Task: estimate the ωB97M-V//ωB97X-D3(BJ) result for gaseous Nb(OEt)4⁺ (cation of: tetraethoxoniobium).
Answer: ground-state spin multiplicity 1

Task: estimate the ωB97M-V without VV10//ωB97X-D3(BJ) result for gaseous InMe3(NMe3) (name: trimethyl(trimethylamine)indium) (remark: not checked against measurements).
Answer: mean static electronic polarizability 18.7 Å³

Task: estimate the DFT (r2SCAN) result for an O atom (bonded to 1 In and 2 Ga; 2.69 Å from the defect) at an O vacancy holding two H (charge 0; as two H on metals; the missing O was bonded to 2 In, 1 Ga and 1 Zn; nearest metals In at 1.8 Å, Ga at 2.1 Å, Zn at 2.4 Å, In at 2.4 Å and In at 3.4 Å) in amorphous In-Ga-Zn-O (In:Ga:Zn = 2:3:1) (remark: such values missed their lab check; a learned potential made the glass).
Answer: quadrupole coupling C_Q of ¹⁷O 4.93 MHz and field-gradient asymmetry η 0.29

Q: What does DFT-PBEsol give for Bi on Si's site next to a vacancy of Si in diamond cubic Si in Fd-3m (in the lowest form on its migration path) (remark: the same calculation in r2SCAN missed its lab check)?
A: The lowest principal value of the elastic dipole (positive if it expands the crystal) (charge -1, Fermi level at the valence band top) is -3.5 eV, the middle principal value of the elastic dipole (positive if it expands the crystal) (charge -1, Fermi level at the valence band top) is -2.9 eV and the highest principal value of the elastic dipole (positive if it expands the crystal) (charge -1, Fermi level at the valence band top) is -2.9 eV.

Q: What does scalar-relativistic r2SCAN give for a two-atom system of uncharged O and Zn in free space (lowest unrestricted SCF solution located)?
A: The net number of unpaired spins (0.125 Å apart) is 0.00, the net number of unpaired spins (0.15 Å apart) is 0.00, the net number of unpaired spins (0.2 Å apart) is 0.00, the net number of unpaired spins (0.25 Å apart) is 0.00, the net number of unpaired spins (0.3 Å apart) is 0.00 and the net number of unpaired spins (0.35 Å apart) is 0.00.

Q: What does transition-state theory on r2SCAN+rVV10 give for the reaction MoO2Cl2 → MoO2Cl* + Cl* at a full inhibitor layer of acetylacetone (enol) (bound by Hacac → C5H7O2* + ½ H2; 2.4 per nm²) on clean Pt(111) (1.67 nm² supercell, gas pressure 10 Pa) (remark: not checked against measurements; a higher saddle may lie on the way; an unconfirmed saddle; the inhibitors move aside, over an unknown barrier; the product can fall back, so it assumes a further step that takes 1 s; with estimated vibrations)?
A: The log10 of the net rate per site in s⁻¹, ignoring competing reactions (250 °C) is -4.2, the log10 of the net rate per site in s⁻¹, ignoring competing reactions (400 °C) is -6.2 and the log10 of the net rate per site in s⁻¹, ignoring competing reactions (550 °C) is -7.4.

Q: What does PBEsol (partly with r2SCAN force constants) + T-matrix and Boltzmann transport give for As substituting for C (As_C) in beta-carborundum (charge +1, defect conc. 1E20 cm-3, w/o free-carrier scattering) (remark: the same calculation in r2SCAN missed its lab check on dopants that give free carriers; the defect's scattering is probably a little low; may not be converged in the phonon mesh)?
A: The reduction of the lattice thermal conductivity at 300 K is 58 % and the added thermal resistivity at 300 K is 2.8 m K/kW.

Q: What does hybrid DFT (HSE06) give for Mg substituting for Si neighboring Sn substituting for Si (Mg_Si–Sn_Si) in quartz (silicon(IV) oxide) in P3_221, no. 154 (total magnetic moment 1 μB for q = +1 and 0 μB for q = 0) (remark: it has rearranged away from the named sites; the same atoms are lower as another defect; the carrier changes its orbital on the way; from an extrapolated curve; such barriers missed their lab check, and real ones can be far lower)?
A: The classical capture barrier from the configuration-coordinate curves (hole capture at charge 0) is 0.00 eV.